Computed values

According to DFT (r2SCAN), barium palladium fluoride (BaPdF6) [R-3m] has a net moment of 0.0 μB/atom.

At the DFT-PBE level, lithium iron sulfide (Li2FeS2) [P2/m] shows a net moment of 0.0 μB/atom.

According to DFT (r2SCAN), AuPS4 [C2/m] has a net moment of 0.0 μB/atom.

According to DFT (r2SCAN), Sr4FeOSe4 [R-3m] has a net moment of 0.0 μB/atom.

At the DFT (r2SCAN) level, LiNbO3-type LiUO3 shows a net moment of 0.0 μB/atom.

According to r²SCAN+rVV10, rubidium indium tin selenide (RbInSn2Se6) [P6_3/mcm] has a net moment of 0.0 μB/atom.

According to DFT (r2SCAN), TlMnFeSe3 [C2221] has a net moment of 0.0 μB/atom.

At the DFT (r2SCAN) level, Ba2Pb2Pa2O11 [Amm2] shows a net moment of 0.0 μB/atom.